We ran MACE-MPA-0 (machine-learned potential) on AuNiRu$_{4}$ (space group P4/mmm) and found that its formation enthalpy is 0.2 eV atom⁻¹.
When CMo$_{2}$N$_{3}$Ta$_{2}$ (space group Pmm2) is calculated with HSE (remark: doubtful: it includes the strain energy of another functional's geometry), the formation enthalpy is -0.6 eV atom⁻¹.
We ran r2SCAN-L on GaInSSe (space group Cm) (remark: doubtful: it includes the strain energy of another functional's geometry) and found that its formation enthalpy is -0.6 eV atom⁻¹.
When Hf$_{3}$S$_{2}$Se$_{3}$Te (space group P3m1) is calculated with rVV10, the formation enthalpy is -1.3 eV atom⁻¹.